Simulation summary

r²SCAN gives Zr2Be2Hg (Cmmm) a ΔE$_{f}$ of -0.28 eV per atom.

r²SCAN+rVV10 gives MgCaF$_{4}$ (C2/c) a ΔE$_{f}$ of -4.06 eV per atom.

HSE predicts that monoclinic lithium stannate (C2/c) has a ΔE$_{f}$ of -1.91 eV per atom.

r²SCAN gives NbMo7 (P4/mmm) a ΔE$_{f}$ of -0.05 eV per atom.

r²SCAN gives Sr2Ga3Sn (P3m1) a ΔE$_{f}$ of -0.61 eV per atom.

r²SCAN+rVV10 predicts that YSbSe$_{3}$ (Pnma) has a ΔE$_{f}$ of -1.21 eV per atom.

r²SCAN gives In$_{2}$CdCu$_{2}$Se$_{5}$ (Cm) a ΔE$_{f}$ of -0.59 eV per atom.

r²SCAN+rVV10 predicts that CuNa$_{2}$As (Cmcm) has a ΔE$_{f}$ of -0.45 eV per atom.

r²SCAN predicts that Ni$_{7}$Sc$_{4}$Si$_{6}$ (Im$\bar{3}$m) has a ΔE$_{f}$ of -0.77 eV per atom.

r²SCAN predicts that Sn$_{3}$Hg$_{2}$Ac$_{2}$ (C2/m) has a ΔE$_{f}$ of -0.61 eV per atom.

r²SCAN gives AgCdInSe3 (C2221) a ΔE$_{f}$ of -0.61 eV per atom.

r²SCAN gives PtSrO$_{3}$ (Pm$\bar{3}$m) a ΔE$_{f}$ of -1.49 eV per atom.

r²SCAN predicts that magnesium orthotellurate (R$\bar{3}$) has a ΔE$_{f}$ of -2.34 eV per atom.

r²SCAN gives Pd5B (P21/c) a ΔE$_{f}$ of -0.23 eV per atom.

r²SCAN gives CuHg2Se3 (Imm2) a ΔE$_{f}$ of -0.21 eV per atom.

GGA-PBEsol gives GaNiBa$_{2}$ (R3m) a ΔE$_{f}$ of -0.25 eV per atom.

r²SCAN gives Ga$_{3}$Mn$_{2}$ (P4/m) a ΔE$_{f}$ of -0.18 eV per atom.

r²SCAN gives Tb$_{2}$CN$_{3}$Br (Cmmm) a ΔE$_{f}$ of -1.51 eV per atom.

HSE predicts that barium lanthanum indate (Pca2$_{1}$) has a ΔE$_{f}$ of -2.58 eV per atom.

r²SCAN gives Ag₂BeSiTe₄ (I-4) a ΔE$_{f}$ of -0.20 eV per atom.

Experiment gives BN (P63/mmc) a formation enthalpy of -59.97 kcal/mol, or -1.3 eV/atom (hexagonal, 298 K, fluorine combustion calorimetry). r²SCAN+rVV10 predicts that boron nitride (P6$_{3}$/mmc) has a ΔE$_{f}$ of -1.40 eV per atom.

Measurements on CaSiF6 (tetragonal) find a formation enthalpy of -2824 kJ/mol (298.15 K). r²SCAN predicts that calcium fluorosilicate (Fm$\bar{3}$m) has a ΔE$_{f}$ of -3.77 eV per atom.

r²SCAN+U gives FeCuNa$_{2}$O$_{4}$ (P2/m) a ΔE$_{f}$ of -1.43 eV per atom.

When In2S3 (I41/amd) is measured, the formation enthalpy is -0.738 eV/atom. r²SCAN predicts that beta-indium(III) sulfide has a ΔE$_{f}$ of -0.77 eV per atom.